Simulation summary

When an In atom (bonded to 5 O at 2.06 to 2.22 Å) in amorphous InGaZnO4 of low density (4.75 g/cm³) (defect-free, quenched sample 5) is calculated with LAK on r²SCAN geometries (remark: such values missed their lab check, which had only other elements; a learned potential made the glass), the quadrupole coupling constant C_Q of ¹¹⁵In is -173 MHz.